When P63/mmc PdTe(0001) on I222 Ag2BaSnSe4(010) is calculated with r2SCAN+rVV10 with HSE06 band edges (remark: this method failed a lab check: a barrier's change between two metals on one substrate), the φBn is 0.877 eV and the φBp is -0.00472 eV.

When the tantalum carbide (100)–1L-SnSe interface is calculated with r2SCAN+rVV10 with HSE06 band edges (remark: the sheet didn't stay whole; this method failed a lab check: a barrier's change between two contacts, against spectra), the φBn is 0.341 eV and the φBp is 1.20 eV.

We ran r2SCAN+rVV10 with HSE06 band edges on the LaZn(100)/cadmium tin phosphide (100) interface (remark: this method failed a lab check: a barrier's change between two metals on one substrate) and found that its φBn is 0.332 eV and its φBp is 0.867 eV.

When the niobium disulfide–1L-PtTe₂ interface is calculated with r2SCAN+rVV10 with HSE06 band edges (remark: this method failed a lab check: a barrier's change between two contacts, against spectra), the φBn is 0.999 eV and the φBp is -0.348 eV.

When the tantalum dioxide (100)/AlGaN₂(100) [wurtzite (11-20)] interface is calculated with r2SCAN+rVV10 with HSE06 band edges (remark: this method failed a lab check: a barrier's change between two metals on one substrate), the φBn is 1.31 eV and the φBp is 3.08 eV.

We ran r2SCAN+rVV10 with HSE06 band edges on the bismuth(0001)/lanthanum oxyorthosilicate (100) interface and found that its φBn is 3.20 eV.

When the scandium monoselenide (100)/zinc carbonate (101̄4) interface is calculated with r2SCAN+rVV10 with HSE06 band edges (remark: this method failed a lab check: a barrier's change between two metals on one substrate), the φBn is 1.24 eV and the φBp is 4.60 eV.

We ran r2SCAN+rVV10 with HSE06 band edges on the scandium monosulfide (100)/zinc selenide (100) interface (remark: this method failed a lab check: a barrier's change between two metals on one substrate) and found that its φBn is 0.216 eV and its φBp is 2.13 eV.

We ran r2SCAN+rVV10 with HSE06 band edges on the gold(001)/corundum-type gallium oxide (011̄2) interface and found that its φBn is 1.67 eV. Experiment gives Au on Ga2O3 (β) a Schottky barrier for electrons of 1.07 eV (n-type, e-beam evaporated contact, ideality factor 1.02, I-V).

When the Ti₂AlN(0001)/potassium chloride (100) interface, coincidence cell 2 is calculated with r2SCAN+rVV10 with HSE06 band edges (remark: this method failed a lab check: a barrier's change between two metals on one substrate), the φBn is 1.28 eV and the φBp is 5.32 eV.

When the TiAlN₂(001) [rock salt (100)]/terbium phosphate (110) interface is calculated with r2SCAN+rVV10 with HSE06 band edges (remark: this method failed a lab check: a barrier's change between two metals on one substrate; 4f levels left out), the φBn is 1.52 eV and the φBp is 6.39 eV.

When the ScPt₃(100)/RbDyS₂(112̄0) interface, coincidence cell 2 is calculated with r2SCAN+rVV10 with HSE06 band edges (remark: this method failed a lab check: a barrier's change between two metals on one substrate; 4f levels left out), the φBn is 0.940 eV and the φBp is 2.20 eV.

We ran r2SCAN+rVV10 with HSE06 band edges on the cobalt monosilicide (111)/uranium dinitride (111) interface (remark: this method failed a lab check: a barrier's change between two metals on one substrate) and found that its φBn is 0.232 eV and its φBp is 1.11 eV.

We ran r2SCAN with HSE06 band edges on titanium/zinc sulfide (110) (remark: this method failed a lab check: a barrier's change between two contacts on one III–V crystal; this method failed a lab check: a barrier's change between two nitrides or other such compounds on Si or Ge) and found that its φBn is 0.605 eV and its φBp is 2.75 eV. As measured, Ti on ZnS has a Schottky barrier for electrons of 1.1 eV (300 K).

We ran r2SCAN+rVV10 with HSE06 band edges on P-3m1 Ni2In3(0001) on Fd-3m Si(111) (remark: this method failed a lab check: a barrier's change between two metals on one substrate) and found that its φBn is 0.863 eV and its φBp is 0.252 eV.

When Fm-3m Ag(111) on Ama2 Sr2GeSe4(010) is calculated with r2SCAN+rVV10 with HSE06 band edges (remark: this method failed a lab check: a barrier's change between two metals on one substrate), the φBn is 1.01 eV and the φBp is 1.62 eV.